Crystal & Space group & Case & Theory & Remark & Result \\
\hline
Th2S3-type O$_3$Ti$_2$ & - & - & r²SCAN & - & magnetization M 0.00 μB/atom \\
F$_4$Mn & C2 & element: Li & r2SCAN+U & - & average lithium insertion voltage 5.70 V; theoretical specific capacity for lithium insertion 100 mAh/g \\
elpasolite Cs2KScCl6 & Fm-3m & - & G0W0 with the Bethe-Salpeter equation (from r2SCAN) & - & computed G0W0+BSE optical gap 5.63 eV; lowest G₀W₀-BSE excitation energy at Q = 0 5.64 eV; computed exciton binding energy included in the optical gap 2.07 eV \\
CuO$_6$P$_2$ & I4$_1$22 & - & PBE & - & ρ 1.47 g/cm3; atomization energy per atom 4.99 eV atom⁻¹ \\
ClLuO & R-3m & - & PBE & - & ρ 6.07 g/cm3; formation energy ΔE$_{cp}$ relative to the most competing phases -78 meV atom⁻¹; atomization energy per atom 5.96 eV atom⁻¹ \\
AlCr3O6 & P2 & - & r2SCAN+U & - & magnetization M 0.00 μB/atom \\
FeO$_3$V & Pnma & - & r²SCAN & - & computed band gap E$_g$ 0.22 eV \\
NSn$_3$Zr$_5$ & P6$_3$/mcm & - & r²SCAN & - & ρ 7.67 g/cm3; formation energy ΔE$_{cp}$ relative to the most competing phases -18 meV atom⁻¹; atomization energy per atom 5.73 eV atom⁻¹; density of states at the Fermi level 0.50 per eV per atom \\
CoNi$_3$O$_4$ & Pm-3m & - & r²SCAN & - & rigidity modulus 91 GPa; elastic modulus 240 GPa \\
N$_3$OU$_5$ & P2$_1$/m & - & r²SCAN & - & reaction exothermicity with solid iron 0.00 eV atom⁻¹; first-step mass gain due to Fe uptake 0.0 % \\
Cu$_7$O$_4$ & R-3m & - & r²SCAN & the magnetic order is undecided & magnetization M 0.08 μB/atom \\
CrS & P63/mmc & - & r²SCAN & - & computed band gap E$_g$ 0.00 eV \\
MnThI6 & P-31m & - & r2SCAN+U+rVV10 & - & magnetization M 0.00 μB/atom \\
N$_2$S$_3$Sm$_4$ & C2/m & - & r2SCAN+rVV10 & - & ρ 5.94 g/cm3; formation energy ΔE$_{cp}$ relative to the most competing phases -12 meV atom⁻¹ \\
Rb9V2P4F5 & Cmme & - & r²SCAN & the magnetic order is undecided & magnetization M 0.10 μB/atom \\
Au$_2$Cs$_3$N$_{12}$Rb$_3$ & C2/m & - & r2SCAN+rVV10 & - & atomic volume 22.0 Å³ per atom \\